Calculated properties

copper molybdate-III, Zn substituting for Cu, substituted fraction x = 1/4
functional: GGA-PBEsol
remark: not the ground state
N(E) within ~0.4 eV of E_F: 0.188 states/eV per atom
degree of spin polarisation around E_F: -17.72 %
total magnetization of the cell: 2.923 μB
largest on-site spin moment: 0.584 μB

V₂Pt₉Zn (space group P4/mmm, No. 123), neutral Pt vacancy (site 3 of 4), cell size N_atoms = 48
functional: r²SCAN+D3(BJ)-ATM
N(E) within ~0.4 eV of E_F: 0.762 states/eV per atom
degree of spin polarisation around E_F: 36.38 %
total magnetization of the cell: 7.222 μB
largest on-site spin moment: 1.364 μB

scandium arsenide (space group P6₃/mmc, No. 194), Hf substituting for Sc, substituted fraction x = 1/16
functional: GGA-PBEsol
N(E) within ~0.4 eV of E_F: 0.254 states/eV per atom

La₃Pt₇Ag₂ (space group C2/m, No. 12), Au substituting for Ag, substituted fraction x = 1/6
functional: GGA-PBEsol
N(E) within ~0.4 eV of E_F: 0.560 states/eV per atom

ZrTaSi (space group P4/nmm, No. 129)
functional: optPBE-vdW
N(E) within ~0.4 eV of E_F: 0.453 states/eV per atom

2H-niobium diselenide (space group P6₃/mmc, No. 194), N substituting for Se, substituted fraction x = 1/16
functional: rVV10
remark: doubtful: the cells may differ in a second way, such as a distortion that only some of them made, so their differences needn't come from the stated change
N(E) within ~0.4 eV of E_F: 0.708 states/eV per atom

LaIr₃Pt₂ (space group P6/mmm, No. 191), neutral Ir-on-Pt antisite, cell size N_atoms = 36
functional: TM
N(E) within ~0.4 eV of E_F: 0.855 states/eV per atom

Y5HfP6 (space group C2/m), As substituting for P (site 1 of 2), 1 in 18
functional: GGA-PBEsol
N(E) within ~0.4 eV of E_F: 0.193 states/eV per atom

FePt4PdP (space group P4/mmm)
functional: GAM
remark: not the ground state
N(E) within ~0.4 eV of E_F: 0.623 states/eV per atom
degree of spin polarisation around E_F: -61.16 %
largest on-site spin moment: 3.528 μB

YNiGa (space group Pnma, No. 62)
functional: HSE12
N(E) within ~0.4 eV of E_F: 0.459 states/eV per atom

MoPt₂Si₃ (space group Pmc2₁, No. 26), Sn substituting for Si (next to 1 Mo, 5 Pt and 2 Si), substituted fraction x = 1/12
functional: r²SCAN+SOC
N(E) within ~0.4 eV of E_F: 0.204 states/eV per atom

Rh2NiZn4 (space group I4/mmm), Au substituting for Zn, 1 in 16
functional: vdW-DF2
N(E) within ~0.4 eV of E_F: 0.315 states/eV per atom